Computed values

1. Ta2O5 in non-crystalline form, reaction Ta-O + H2 → Ta-H + H-O of one molecule with one Ta-O bond, single site picked for low TS energy, d(Ta–O) = 1.92 Å, attacked Ta coordination 5 O, leaving O coordination 2 Ta, ∠Ta–O–Ta = 132°, results at the TS: r²SCAN+rVV10 (remark: a learned potential made the glass; reducing the cations instead may be far more favourable; the attacked bond doesn't fully break) partial charge of the attacked tantalum from Bader analysis 2.89 e, AIM charge on the departing oxygen atom -1.19 e, net Bader charge on the reacting molecule's attacking H -0.33 e, QTAIM charge of the transferred H atom 0.42 e